DFT results

DFT-HSE06 gives KLuTe₂ in P6₃/mmc a calculated min. direct gap of 3.008 eV, a G_VRH of 18.32 GPa, a Young's modulus (Voigt–Reuss–Hill average) of 45.67 GPa, a second-order elastic constant C11 of 58.18 GPa, a second-order elastic constant C12 of 18.61 GPa and a second-order elastic constant C13 of 16.27 GPa.
B3LYP predicts that SnTiF₆ in Fm-3m has a calculated min. direct gap of 4.079 eV and a median optical transition energy of 7.804 eV.
HSE06+D3 gives SbAs3Se6 in P21/m (+0.8% uniaxial strain along [100]) an a-axis length of 11.67 Å, a lattice constant b of 3.785 Å, a cell parameter along the c axis of 12.11 Å, a theoretical density of 5.357 g cm⁻³, an avg. NN distance r_NN of 2.496 Å and a d_min(Sb–first shell) of 2.648 Å.
CHGNet 0.3.0+D3(BJ) (machine-learned potential) predicts that In₄GaSb₅ in I-4 (+2.25% [001]/[100] shear strain) has an E_strain of -1.144 meV/atom and a σ_shear of -0.017 GPa.
DFT-HSE06 predicts that La₂MnPt₃As₄ in P-4m2 (opposite spins on successive (100) layers) has a calculated electronic band gap of 0.0 eV.
DFT-r2SCAN gives MnCu₄ZnInGa in P4/mmm a net magnetization of 0.5 μB per atom.
DFT-HSE06 gives PbNbNO2 in P4/mmm (at 12 GPa) a calculated min. direct gap of 0.504 eV.
DFT-PBEsol predicts that Al2Sc3Ga2N7 in I4mm has a ΔH_f of -1.3 eV/atom.